## wurtzite GaN (space group P63mc), Al on Ga's site next to a vacancy of Ga, charge -2, spin 1/2, about C1 symmetry, nucleus: Ga with 4 N at 1.92 to 1.96 Å, 1.92 Å from the atom with the most spin
DFT-HSE06 results
quadrupole coupling eQVzz/h of ⁶⁹Ga: 14.3 MHz
field-gradient asymmetry η: 0.23
net spin on the atom (in its Voronoi cell): -0.005 electrons
net s spin on the atom (in its PAW sphere): -0.006 electrons
net p spin on the atom (in its PAW sphere): -0.011 electrons
net d spin on the atom (in its PAW sphere): 0.009 electrons